Formula; Space group; Method; Volume [Å³/atom]
LaTa2Fe3; P4/mmm; r2SCAN+rVV10; 15.9